Computed values

Q: What does r2SCAN give for ZrNb2Mn [P4/mmm] (+1.5% uniaxial strain along [110])?
A: The mean transverse strain is -0.681 %.

Task: estimate the r2SCAN result for WNbS2Se2 [Pm, monoclinic].
Answer: density of states within about 0.4 eV of the Fermi level 0.346 states/eV per atom

Task: estimate the HSE06 result for HfTi3O8 [Immm].
Answer: electron effective mass 1.00 electron masses

Task: estimate the MS1 result for Co2NbMg [Fm-3m, cubic].
Answer: magnetic moment 0.28 μB per atom